Computed values

## La₂Pt₄InSi₃ (P-4m2), neutral vacancy on the Si sublattice (4-fold site), 30-atom host supercell
GGA-PBEsol results
D(E) averaged from about 0.4 eV below to about 0.4 eV above E_F: 0.585 states/eV per atom

## TaNbC₂ (R3m), C-site O (site 2 of 8), 12.5% O substitution
BLYP results
D(E) averaged from about 0.4 eV below to about 0.4 eV above E_F: 0.371 states/eV per atom

## NiAs-type AlAs (P63/mmc), N substituting for As, 1 in 24
GGA-PBEsol results
D(E) averaged from about 0.4 eV below to about 0.4 eV above E_F: 0.233 states/eV per atom

## Ba₂C₂Cl (C2/c)
DFT-LDA results
remark: doubtful: the average over energy may be far from the value at the Fermi level itself, and can even change the other way
D(E) averaged from about 0.4 eV below to about 0.4 eV above E_F: 0.360 states/eV per atom